Simulation summary

DFT-r2SCAN gives V₄Mo₃Cr in P4/mmm a formation enthalpy of -0.07 eV per atom.
DFT-r2SCAN predicts that WRuRhPt in Pmmm has a 5d orbital population per Pt atom (occupied states) of 8.8 and a band center ε_5d − EF of occupied Pt states of -4.73 eV.
r²SCAN+rVV10 predicts that Ca2La4Sb3N2 in I4/mmm has a reflectance at a wavelength of 450 nm of 37 %, a reflectance at a wavelength of 550 nm of 32 %, a reflectance at a wavelength of 633 nm of 31 % and a reflectance at a wavelength of 650 nm of 31 %.
DFT-r2SCAN predicts that Zr₂Pd₂CuAgIn₂ in P4̄m2 has a volume-normalised absorption cross-section of a small spherical particle in water over 400–700 nm of 15 μm²/μm³ and a volume-normalised absorption cross-section of a small spherical particle in water over 700–1350 nm of 5.7 μm²/μm³.